Computed values

## AuIn3Pt (space group No. 13), 2/2 superlattice
r²SCAN results
volume per atom: 21.3 A^3/atom